[PBEsol+DMFT] Ir3Pt2Pd (P-1): largest lasting moment of a d shell in the paramagnet = 0.045 μB, largest instantaneous moment of a d shell = 0.794 μB, mass enhancement of the quasiparticles = 1.012
[PBEsol+DMFT] hexagonal Co6Si6Ti (P6/mmm): largest lasting moment of a d shell in the paramagnet = 0.423 μB, largest instantaneous moment of a d shell = 1.643 μB, mass enhancement of the quasiparticles = 1.374
[PBEsol+DMFT] rhombohedral F6RhY (R-3), manganese atom occupying a rhodium lattice site, site fraction 1/4: largest lasting moment of a d shell in the paramagnet = 3.913 μB, largest instantaneous moment of a d shell = 3.958 μB
[PBEsol+DMFT] cubic MnRhSb (F-43m), (110)-oriented surface, thickness t = 8.5 Å: largest lasting moment of a d shell in the paramagnet = 4.004 μB, largest instantaneous moment of a d shell = 4.085 μB